According to r²SCAN+rVV10, the (1 0 0) surface of tetragonal lead praseodymium sulfide PbPr₂S₄ in I4̄2d (remark: may be polar) has a surface energy of 0.94 J/m².
According to r²SCAN, from the Fermi surface, tetragonal Os-Be-Al compound Os₂Be₂Al in P4/mbm has a mean plasma frequency of 2.53 eV.
At the r²SCAN+rVV10 level, cubic BZO shows a change of the mean refractive index with pressure of 0.21 10⁻³ per GPa, a largest stress-optic coefficient of 3.65 per TPa, a largest acousto-optic figure of merit for longitudinal sound of 0.31 10⁻¹⁵ s³/kg and a largest Brillouin figure n⁷p²/ρv of 31.9 10⁻⁹ m² s/kg.
According to r²SCAN, orthorhombic magnesium zinc oxide Mg₂ZnO₃ in Immm has a density of 4.75 g/cm³, an energy above competing phases of 30 meV/atom and a cohesive energy of 4.73 eV/atom.
At the a photodiode's simulation (drift-diffusion from r²SCAN+rVV10 and HSE06, with an input set by hand) level, rock-salt sodium bromide in Fm3̄m (wavelength: 193, thickness: 2000, diameter: 50, bias: 3, gap: HSE06, bands: semilocal, hole mobility: 20) (remark: with an input set by hand) shows a photodiode bandwidth of 2.12 GHz, a quantum efficiency at 193 nm of 100 %, a bandwidth-efficiency product of 2.12 GHz and a saturation current density of 97.9 A/cm².
According to r²SCAN, monoclinic scandium rhenium oxide Sc₃ReO in C2/m has a formation energy of -1.38 eV per atom.
At the r²SCAN level, tetragonal NaTaO3 in P4/mbm shows a bulk modulus of 155 GPa.
At the r²SCAN level, orthorhombic zinc tungsten nitride Zn₃WN₄ in Pmn2₁ shows a lattice thermal conductivity in its best direction at 300 K by the Boltzmann equation in r2SCAN of 41.08 W/(m K).
According to HSE06, RbCa(CO3)F in P-62m has a calculated band gap of 6.20 eV.
At the PBEsol, with HSE06's band energies level, cubic strontium neodymium oxide SrNd₂O₄ in Fd3̄m shows an acoustic phonons' share of the electrons' resistance, to the nearest 5% of 0.00 %, a momentum relaxation time of electrons of 21 fs, an electron mobility from full matrix elements, along the best axis of 80 cm²/(V s), a size of the Seebeck coefficient with 10¹⁸ electrons per cm³, by that model of 340 μV/K, an electrons' density-of-states mass on HSE06's bands of 0.45 mₑ and a weighted electron mobility, the mobility times the density-of-states mass to the power 3/2 of 24 cm²/(V s).
According to r²SCAN+U, monoclinic cesium chromium vanadium oxide CsCrV₂O₇ in P2/c (remark: the magnetic order is undecided) has a largest atomic moment of 2.37 μB, a magnetisation of 0.24 T and a lead of parallel spins over the best other order of 0.0 meV per magnetic atom.
According to r²SCAN+rVV10, CuSnIrS4 in Imma has a net magnetic moment of 0.00 μB per atom.